Compound	System	Method	Remark	Ferroelectric switching energy barrier [meV per 5-atom cell]
single-layer α-In2Se3-structured Al2SeTe2 with atomic planes Te/Al/Se/Al/Te from the bottom up	coherent switching, fixed cell	DFT (r2SCAN)	not checked against measurements	86.97